Q: What does DFT (LDA) give for Co3Pt2Pd5 in P4/mmm?
A: The electronic density of states near the Fermi level (within about 0.2 eV) is 1.094 states/eV per atom, the spin polarisation in the vicinity of the Fermi level is -51.11 % and the maximum local spin moment is 1.926 μ_B.

Task: estimate the DFT-PBEsol result for orthorhombic BaSrZr$_2$O$_6$ in Amm2, orthorhombic (+2% (100) biaxial strain, out-of-plane dimension fixed).
Answer: strain energy 11.93 meV per atom and mean biaxial stress (tension positive) 6.551 GPa